Calculated properties

Task: estimate the PBE result for the (10-10) surface of La2Sn [P63/mmc] (9.8 Å film).
Answer: work function 3.2 eV